Calculated properties

Within r2SCAN with hybrid band edges, the Al0.9Er0.1O1.5/gallium nitride heterojunction (remark: a learned potential made the glass; 4f levels left out) is found to have a valence band offset ΔEv (positive if lower in Al0.9Er0.1O1.5) of 1.46 eV.

Within r2SCAN with HSE06 band edges, the interface between Ga3La and silica (remark: a learned potential made the glass; doubtful) is found to have a hole barrier height of 5.86 eV.

Within r2SCAN with hybrid band edges, amorphous B0.7Ge0.3O1.65 on 4H-SiC (remark: a learned potential made the glass) is found to have a valence band offset ΔEv (positive if lower in B0.7Ge0.3O1.65) of 3.28 eV.

Within r2SCAN with HSE06 band edges, CoNb on amorphous HfSiO4 (remark: a learned potential made the glass; doubtful) is found to have a hole barrier height of 4.74 eV.

the AlB2-type yttrium disilicide (11-20)/Ge4As2Te7 (0001) interface was studied in r2SCAN+rVV10 with HSE06 band edges (remark: this method failed a lab check: a barrier's change between two metals on one substrate), where its hole barrier height equals 0.260 eV.

Pt3Hf on amorphous HfO2 was studied in r2SCAN with HSE06 band edges (remark: a learned potential made the glass; doubtful), where its hole barrier height equals 3.36 eV.

Within r2SCAN with HSE06 band edges, the interface between TiSi3 and hafnium oxide (remark: a learned potential made the glass; doubtful) is found to have a hole barrier height of 4.05 eV.

the interface between MnRu and silica was studied in r2SCAN with HSE06 band edges (remark: a learned potential made the glass; doubtful), where its hole barrier height equals 4.94 eV.

NbPt on amorphous SiO2 was studied in r2SCAN with HSE06 band edges (remark: a learned potential made the glass; doubtful), where its hole barrier height equals 4.97 eV.

amorphous Ca0.5Ta0.5O1.5N0.17 on 4H-SiC was studied in r2SCAN with hybrid band edges (remark: a learned potential made the glass), where its valence band offset ΔEv (positive if lower in Ca0.5Ta0.5O1.5N0.17) equals 2.21 eV.

Within r2SCAN with hybrid band edges, amorphous Sc0.6Sn0.4O1.7 on 4H-SiC (remark: a learned potential made the glass) is found to have a valence band offset ΔEv (positive if lower in Sc0.6Sn0.4O1.7) of 1.91 eV.

the interface between PtSr and hafnium oxide was studied in r2SCAN with HSE06 band edges (remark: a learned potential made the glass; doubtful), where its hole barrier height equals 4.43 eV.